Computed values

When monoclinic Cu-Au-Zn compound CuAuZn4 (#12) is calculated with r²SCAN, the width of hyperbolic range is 0.00 eV and the mean interband ε2 from 800 to 2500 nm is 32.

When tetragonal Y-Zr-Pt compound Y2ZrPt2 (#127) is calculated with r²SCAN, the width of hyperbolic range is 0.00 eV and the mean interband ε2 from 800 to 2500 nm is 33.

When tetragonal yttrium platinum aluminum silicide (Y2Pt4AlSi3) (#115) is calculated with r²SCAN, the width of hyperbolic range is 0.00 eV and the mean interband ε2 from 800 to 2500 nm is 28.

We ran r²SCAN on trigonal Sr-Mg-Au-Zn compound SrMgAu2Zn2 (#164) and found that its width of hyperbolic range is 0.16 eV and its mean interband ε2 from 800 to 2500 nm is 20.

When rhombohedral Ca-Ag-Au-In compound Ca4Ag2AuIn (#166) is calculated with r²SCAN, the width of hyperbolic range is 0.00 eV and the mean interband ε2 from 800 to 2500 nm is 48.

When rhombohedral Ba7Ru4O15Br2 (#166) is calculated with r²SCAN, the width of hyperbolic range is 0.30 eV and the mean interband ε2 from 800 to 2500 nm is 1.7.

We ran r²SCAN on orthorhombic La-Ni-Ga-Sn compound La2Ni2Ga3Sn (#65) and found that its width of hyperbolic range is 0.00 eV and its mean interband ε2 from 800 to 2500 nm is 27.

When trigonal Y-Pd-Zn-Ga compound YPd2ZnGa2 (#164) is calculated with r²SCAN, the width of hyperbolic range is 0.00 eV and the mean interband ε2 from 800 to 2500 nm is 34.

We ran r²SCAN on orthorhombic Ba-Mg-Au compound BaMg5Au3 (#63) and found that its width of hyperbolic range is 0.00 eV and its mean interband ε2 from 800 to 2500 nm is 38.

When tetragonal Pd7SnSb2As2 (#139) is calculated with r²SCAN, the width of hyperbolic range is 0.28 eV and the mean interband ε2 from 800 to 2500 nm is 46.

When LaSc2In2 (P4/mbm) is calculated with r²SCAN, the width of hyperbolic range is 0.00 eV and the mean interband ε2 from 800 to 2500 nm is 34.

When tetragonal calcium nickel palladium antimonide (Ca2NiPd3Sb4) (#115) is calculated with r²SCAN, the width of hyperbolic range is 0.00 eV and the mean interband ε2 from 800 to 2500 nm is 34.

When trigonal hafnium titanium carbide (HfTiC) (#156) is calculated with r²SCAN, the width of hyperbolic range is 0.00 eV and the mean interband ε2 from 800 to 2500 nm is 25.

When tetragonal Sr2Ir4GeAs3 (#115) is calculated with r²SCAN, the width of hyperbolic range is 0.00 eV and the mean interband ε2 from 800 to 2500 nm is 37.

When monoclinic Ba-Ag-Ga compound Ba2Ag7Ga2 (#12) is calculated with r²SCAN, the width of hyperbolic range is 0.00 eV and the mean interband ε2 from 800 to 2500 nm is 46.

We ran r²SCAN on tetragonal Nb-V-Fe compound NbVFe2 (#123) and found that its width of hyperbolic range is 0.00 eV and its mean interband ε2 from 800 to 2500 nm is 46.

When orthorhombic Zn-Al compound Zn5Al3 (#65) is calculated with r²SCAN, the width of hyperbolic range is 0.00 eV and the mean interband ε2 from 800 to 2500 nm is 22.

We ran r²SCAN on orthorhombic Rh-Pd-Pt compound Rh2Pd2Pt (#63) and found that its width of hyperbolic range is 0.00 eV and its mean interband ε2 from 800 to 2500 nm is 88.

We ran r²SCAN on hexagonal yttrium nickel phosphide (Y2Ni12P7) (#174) and found that its width of hyperbolic range is 0.00 eV and its mean interband ε2 from 800 to 2500 nm is 41.

When rhombohedral Mg-Ag-Ga compound Mg3Ag4Ga (#166) is calculated with r²SCAN, the width of hyperbolic range is 0.00 eV and the mean interband ε2 from 800 to 2500 nm is 20.

We ran r²SCAN on monoclinic Sc-Mg-Zn compound ScMgZn11 (#12) and found that its width of hyperbolic range is 0.00 eV and its mean interband ε2 from 800 to 2500 nm is 51.

We ran r²SCAN on hexagonal Ho-Ga compound HoGa3 (#194) and found that its width of hyperbolic range is 0.00 eV and its mean interband ε2 from 800 to 2500 nm is 59.

We ran r²SCAN on tetragonal Ba-Sc-Ga compound BaScGa2 (#123) and found that its width of hyperbolic range is 0.00 eV and its mean interband ε2 from 800 to 2500 nm is 16.

When orthorhombic La-Ni-Zn compound La5NiZn2 (#55) is calculated with r²SCAN, the width of hyperbolic range is 0.00 eV and the mean interband ε2 from 800 to 2500 nm is 45.

When CsPdSe (C2/m) is calculated with r2SCAN+rVV10, the width of hyperbolic range is 1.74 eV and the mean interband ε2 from 800 to 2500 nm is 0.96.

We ran r²SCAN on orthorhombic Ba-Ag-Sn compound Ba2Ag4Sn5 (#71) and found that its width of hyperbolic range is 0.00 eV and its mean interband ε2 from 800 to 2500 nm is 39.

We ran r²SCAN on Zr3Rh2Au3 (P-62m) and found that its width of hyperbolic range is 0.00 eV and its mean interband ε2 from 800 to 2500 nm is 41.

When tetragonal barium palladium tin arsenide (Ba2Pd4Sn3As) (#115) is calculated with r²SCAN, the width of hyperbolic range is 0.00 eV and the mean interband ε2 from 800 to 2500 nm is 38.

When monoclinic La-Rh-Pd-Sn compound LaRhPdSn2 (#11) is calculated with r²SCAN, the width of hyperbolic range is 0.00 eV and the mean interband ε2 from 800 to 2500 nm is 36.

We ran r²SCAN on rhombohedral Ca-Ag-Al compound Ca3Ag2Al7 (#166) and found that its width of hyperbolic range is 0.00 eV and its mean interband ε2 from 800 to 2500 nm is 37.

We ran r2SCAN+rVV10 on rhombohedral barium yttrium sulfide (BaYS2) (#166) and found that its width of hyperbolic range is 0.00 eV and its mean interband ε2 from 800 to 2500 nm is 2.1.

When tetragonal Hf-Rh-Cu compound Hf3Rh2Cu (#123) is calculated with r²SCAN, the width of hyperbolic range is 0.00 eV and the mean interband ε2 from 800 to 2500 nm is 43.